CaYbInSe4 in Pnma by r2SCAN+rVV10 => dE_g/dP 2.9 meV/GPa, calculated dE_g/d ln V -0.12 eV, calculated change in the smallest direct energy gap per unit volumetric strain -0.11 eV, fractional change in magnetic moment per fractional change in volume 0.04, bulk modulus (K) 41.7 GPa
C17H12F4O in P-1 by r2SCAN+rVV10 => DOS effective mass md* of the conduction band 9.2 m_e, Nc at 300 K 7.1e+20 cm^-3, ΔE to next CB 0.03 eV, effective hole mass 2.3 m_e, hole DOS effective mass 3.9 m_e, valence band effective density of states Nv at 300 K 1.9e+20 cm^-3